Calculated properties

Formula & Space group & Method & Formation energy [eV per atom] \\
\hline
UO2F & P21/m & r²SCAN+rVV10 & -3.6 \\
Tl$_{2}$SrO$_{4}$ & Pnma, orthorhombic & r²SCAN & -1.5 \\
MgFeF$_{6}$ & P4$_{2}$nm, tetragonal & r²SCAN & -2.8 \\
Fe(OH)Cl$_{2}$·H$_{2}$O & P1, triclinic & HSE06+D3 & -1.2 \\
GaHfTaO6 & P312 & r²SCAN+rVV10 & -3.0 \\
KPdS$_{2}$ & C2/m, monoclinic & r²SCAN & -0.8 \\
Eu$_{2}$IrSn & R3m, rhombohedral & r²SCAN & -0.5 \\
Sr$_{2}$Lu$_{6}$O$_{11}$ & Cmcm, orthorhombic & HSE06 & -3.4 \\
MnFe2As & Cmcm & r²SCAN & -0.2 \\
Ca$_{2}$Au$_{2}$Ge & C2/c, monoclinic & r²SCAN & -0.7 \\
CuNiO$_{2}$ & I4$_{1}$/amd, tetragonal & r²SCAN+U & -0.9 \\
MnH2P2O5 & C2 & r²SCAN+U & -1.8 \\
Cu$_{3}$Mn$_{4}$ThO$_{12}$ & Im$\bar{3}$, cubic & r²SCAN+U & -2.0 \\
LiBaInSb$_{2}$ & I$\bar{4}$m2, tetragonal & r²SCAN & -0.8 \\
Na$_{3}$Mn$_{2}$O$_{5}$ & P1, triclinic & r²SCAN+U & -1.9 \\
Sc$_{3}$Ni$_{2}$Si$_{3}$ & Cmcm, orthorhombic & PBE & -0.9 \\